Mg2Cd3S4Se in R3m | PBEsol | C<sub>13</sub> 39.92 GPa | C<sub>33</sub> 90.24 GPa | C<sub>44</sub> 14.48 GPa | Poisson's ratio from the Hill-averaged bulk and shear moduli 0.365 | longitudinal wave speed c<sub>L</sub> in a polycrystal 4.456 km/s | polycrystalline shear wave velocity 2.057 km/s
ZrRhPtIn in No. 119 | PBEsol | C<sub>13</sub> 161.0 GPa | C<sub>33</sub> 279.0 GPa | C<sub>44</sub> 76.62 GPa | intraband plasma frequency ω<sub>p</sub> (isotropic average) 2.013 eV | unscreened plasma frequency along c 2.680 eV | directionally averaged resistivity–mean free path product 53.40 10⁻¹⁶ Ω m²
KMg<sub>4</sub>Sb<sub>3</sub> in No. 123 | PBEsol | C<sub>13</sub> 9.78 GPa | C<sub>33</sub> 35.91 GPa | C<sub>44</sub> 0.47 GPa | Poisson's ratio from the Hill-averaged bulk and shear moduli 0.372
TiIrNiZn in I-4m2 | PBEsol | C<sub>13</sub> 193.7 GPa | C<sub>33</sub> 274.7 GPa | C<sub>44</sub> 114.9 GPa | intraband plasma frequency ω<sub>p</sub> (isotropic average) 4.586 eV | in-plane Drude plasma frequency 2.340 eV | directionally averaged resistivity–mean free path product 12.89 10⁻¹⁶ Ω m²
AgAlSiSe<sub>4</sub> in No. 82 | PBEsol | C<sub>13</sub> 33.09 GPa | C<sub>33</sub> 51.63 GPa | C<sub>44</sub> 25.42 GPa | Poisson's ratio from the Hill-averaged bulk and shear moduli 0.296 | longitudinal wave speed c<sub>L</sub> in a polycrystal 3.579 km/s | polycrystalline shear wave velocity 1.927 km/s
Pb<sub>8</sub>S<sub>3</sub>SeTe<sub>4</sub> in No. 166 | PBEsol | C<sub>13</sub> 39.63 GPa | C<sub>33</sub> 71.40 GPa | C<sub>44</sub> 46.83 GPa | Poisson's ratio from the Hill-averaged bulk and shear moduli 0.262 | longitudinal wave speed c<sub>L</sub> in a polycrystal 3.304 km/s | polycrystalline shear wave velocity 1.876 km/s
CaLa<sub>2</sub>HfO<sub>6</sub> in No. 146 | PBEsol | C<sub>13</sub> 65.74 GPa | C<sub>33</sub> 125.1 GPa | C<sub>44</sub> 56.24 GPa | Poisson's ratio from the Hill-averaged bulk and shear moduli 0.285 | longitudinal wave speed c<sub>L</sub> in a polycrystal 5.309 km/s | polycrystalline shear wave velocity 2.909 km/s
YScSe2 in R-3m | PBEsol | C<sub>13</sub> 77.06 GPa | C<sub>33</sub> 113.0 GPa | C<sub>44</sub> 71.62 GPa | intraband plasma frequency ω<sub>p</sub> (isotropic average) 5.819 eV | in-plane Drude plasma frequency 5.769 eV | unscreened plasma frequency along c 5.920 eV
RbYSTe in R3m | HISS | C<sub>13</sub> 20.87 GPa | C<sub>33</sub> 66.31 GPa | C<sub>44</sub> 22.65 GPa | Poisson's ratio from the Hill-averaged bulk and shear moduli 0.242 | longitudinal wave speed c<sub>L</sub> in a polycrystal 3.985 km/s | polycrystalline shear wave velocity 2.325 km/s
Fe<sub>6</sub>PbSi in No. 123 | PBEsol | C<sub>13</sub> 175.6 GPa | C<sub>33</sub> 189.7 GPa | C<sub>44</sub> 121.3 GPa | largest on-site spin moment 2.668 μB | Poisson's ratio from the Hill-averaged bulk and shear moduli 0.349 | longitudinal wave speed c<sub>L</sub> in a polycrystal 5.291 km/s
NbAgIn<sub>2</sub> in No. 123 | PBEsol | C<sub>13</sub> 97.05 GPa | C<sub>33</sub> 172.2 GPa | C<sub>44</sub> 65.62 GPa | intraband plasma frequency ω<sub>p</sub> (isotropic average) 4.163 eV | in-plane Drude plasma frequency 4.090 eV | unscreened plasma frequency along c 4.306 eV
NbCo<sub>5</sub> in No. 189 | PBEsol | C<sub>13</sub> 150.2 GPa | C<sub>33</sub> 453.3 GPa | C<sub>44</sub> 107.0 GPa | largest on-site spin moment 0.980 μB | Poisson's ratio from the Hill-averaged bulk and shear moduli 0.310 | longitudinal wave speed c<sub>L</sub> in a polycrystal 6.333 km/s
TaIrPtZn in No. 119 | PBEsol | C<sub>13</sub> 203.7 GPa | C<sub>33</sub> 429.6 GPa | C<sub>44</sub> 102.0 GPa | Poisson's ratio from the Hill-averaged bulk and shear moduli 0.341 | longitudinal wave speed c<sub>L</sub> in a polycrystal 4.675 km/s | polycrystalline shear wave velocity 2.299 km/s
Al<sub>5</sub>PAsSb<sub>3</sub> in No. 160 | PBEsol | C<sub>13</sub> 33.23 GPa | C<sub>33</sub> 121.0 GPa | C<sub>44</sub> 28.66 GPa | Poisson's ratio from the Hill-averaged bulk and shear moduli 0.272 | calculated Vickers hardness (empirical relation) 4.940 GPa | longitudinal wave speed c<sub>L</sub> in a polycrystal 5.196 km/s
Cd<sub>3</sub>Zn<sub>4</sub>Te<sub>7</sub> in No. 160 | PBEsol | C<sub>13</sub> 29.23 GPa | C<sub>33</sub> 83.49 GPa | C<sub>44</sub> 16.00 GPa | Poisson's ratio from the Hill-averaged bulk and shear moduli 0.321 | longitudinal wave speed c<sub>L</sub> in a polycrystal 3.477 km/s | polycrystalline shear wave velocity 1.786 km/s
AgCuAl<sub>2</sub>Se<sub>4</sub> in No. 82 | vdW-DF2 | C<sub>13</sub> 39.92 GPa | C<sub>33</sub> 63.79 GPa | C<sub>44</sub> 27.37 GPa | Poisson's ratio from the Hill-averaged bulk and shear moduli 0.315 | longitudinal wave speed c<sub>L</sub> in a polycrystal 4.134 km/s | polycrystalline shear wave velocity 2.147 km/s
Cd<sub>4</sub>ZnS<sub>4</sub>Te in No. 119 | PBEsol | C<sub>13</sub> 51.71 GPa | C<sub>33</sub> 72.25 GPa | C<sub>44</sub> 23.02 GPa | Poisson's ratio from the Hill-averaged bulk and shear moduli 0.362 | longitudinal wave speed c<sub>L</sub> in a polycrystal 4.039 km/s | polycrystalline shear wave velocity 1.878 km/s
MoSi2-type Ti2Pd in I4/mmm | r²SCAN | C<sub>13</sub> 127.4 GPa | C<sub>33</sub> 183.0 GPa | C<sub>44</sub> 88.34 GPa | Poisson's ratio from the Hill-averaged bulk and shear moduli 0.312 | longitudinal wave speed c<sub>L</sub> in a polycrystal 5.849 km/s | polycrystalline shear wave velocity 3.056 km/s
ZrInZn<sub>2</sub> in No. 119 | PBEsol | C<sub>13</sub> 73.61 GPa | C<sub>33</sub> 118.2 GPa | C<sub>44</sub> 18.01 GPa | intraband plasma frequency ω<sub>p</sub> (isotropic average) 5.354 eV | in-plane Drude plasma frequency 5.083 eV | unscreened plasma frequency along c 5.857 eV
Na<sub>3</sub>AuSe<sub>2</sub> in No. 167 | WC | C<sub>13</sub> 15.89 GPa | C<sub>33</sub> 67.18 GPa | C<sub>44</sub> 12.61 GPa | Poisson's ratio from the Hill-averaged bulk and shear moduli 0.294 | longitudinal wave speed c<sub>L</sub> in a polycrystal 3.050 km/s | polycrystalline shear wave velocity 1.648 km/s
Ag<sub>2</sub>HfWO<sub>6</sub> in No. 148 | HSE06 | C<sub>13</sub> 133.4 GPa | C<sub>33</sub> 269.6 GPa | C<sub>44</sub> 81.84 GPa | Poisson's ratio from the Hill-averaged bulk and shear moduli 0.303 | longitudinal wave speed c<sub>L</sub> in a polycrystal 5.542 km/s | polycrystalline shear wave velocity 2.946 km/s
CaYS<sub>2</sub> in No. 123 | LDA | C<sub>13</sub> 22.19 GPa | C<sub>33</sub> 227.5 GPa | C<sub>44</sub> 39.10 GPa | Poisson's ratio from the Hill-averaged bulk and shear moduli 0.239 | longitudinal wave speed c<sub>L</sub> in a polycrystal 6.494 km/s | polycrystalline shear wave velocity 3.801 km/s
TiSiC<sub>2</sub> in No. 160 | PBEsol | C<sub>13</sub> 101.6 GPa | C<sub>33</sub> 372.1 GPa | C<sub>44</sub> 24.09 GPa | Poisson's ratio from the Hill-averaged bulk and shear moduli 0.347 | longitudinal wave speed c<sub>L</sub> in a polycrystal 8.764 km/s | polycrystalline shear wave velocity 4.243 km/s
TaCu<sub>2</sub>Al in No. 123 | PBEsol | C<sub>13</sub> 140.8 GPa | C<sub>33</sub> 220.8 GPa | C<sub>44</sub> 92.34 GPa | intraband plasma frequency ω<sub>p</sub> (isotropic average) 4.531 eV | in-plane Drude plasma frequency 4.288 eV | unscreened plasma frequency along c 4.981 eV
GaAl<sub>2</sub>As<sub>2</sub>P in No. 119 | PBEsol | C<sub>13</sub> 56.41 GPa | C<sub>33</sub> 113.3 GPa | C<sub>44</sub> 55.29 GPa | Poisson's ratio from the Hill-averaged bulk and shear moduli 0.262 | calculated Vickers hardness (empirical relation) 6.480 GPa | longitudinal wave speed c<sub>L</sub> in a polycrystal 5.890 km/s
Pb<sub>2</sub>Fe<sub>2</sub>OS<sub>2</sub>F<sub>2</sub> in No. 139 | PBEsol | C<sub>13</sub> 49.21 GPa | C<sub>33</sub> 98.45 GPa | C<sub>44</sub> 31.02 GPa | largest on-site spin moment 2.957 μB | Poisson's ratio from the Hill-averaged bulk and shear moduli 0.297 | longitudinal wave speed c<sub>L</sub> in a polycrystal 4.075 km/s
SrAg<sub>2</sub>S<sub>2</sub> in No. 164 | HISS+SOC | C<sub>13</sub> 39.67 GPa | C<sub>33</sub> 96.32 GPa | C<sub>44</sub> 27.53 GPa | Poisson's ratio from the Hill-averaged bulk and shear moduli 0.293 | longitudinal wave speed c<sub>L</sub> in a polycrystal 4.238 km/s | polycrystalline shear wave velocity 2.292 km/s
TiZrNi in No. 107 | PBEsol | C<sub>13</sub> 119.2 GPa | C<sub>33</sub> 163.9 GPa | C<sub>44</sub> 53.61 GPa | intraband plasma frequency ω<sub>p</sub> (isotropic average) 4.000 eV | in-plane Drude plasma frequency 4.129 eV | unscreened plasma frequency along c 3.728 eV
Mo3In in P4/mmm | PBEsol | C<sub>13</sub> 151.2 GPa | C<sub>33</sub> 218.0 GPa | C<sub>44</sub> 105.3 GPa | Poisson's ratio from the Hill-averaged bulk and shear moduli 0.318 | longitudinal wave speed c<sub>L</sub> in a polycrystal 5.356 km/s | polycrystalline shear wave velocity 2.767 km/s
InGa<sub>2</sub>P<sub>2</sub>As in No. 119 | PBEsol | C<sub>13</sub> 54.52 GPa | C<sub>33</sub> 112.9 GPa | C<sub>44</sub> 53.22 GPa | Poisson's ratio from the Hill-averaged bulk and shear moduli 0.262 | calculated Vickers hardness (empirical relation) 6.259 GPa | longitudinal wave speed c<sub>L</sub> in a polycrystal 5.183 km/s
TiZn<sub>2</sub>Si in No. 123 | HSEsol | C<sub>13</sub> 73.73 GPa | C<sub>33</sub> 239.9 GPa | C<sub>44</sub> 92.95 GPa | Poisson's ratio from the Hill-averaged bulk and shear moduli 0.231 | longitudinal wave speed c<sub>L</sub> in a polycrystal 6.363 km/s | polycrystalline shear wave velocity 3.765 km/s
HfZrPtS<sub>6</sub> in No. 156 | rVV10 | C<sub>13</sub> 15.30 GPa | C<sub>33</sub> 41.69 GPa | C<sub>44</sub> 12.93 GPa | Poisson's ratio from the Hill-averaged bulk and shear moduli 0.236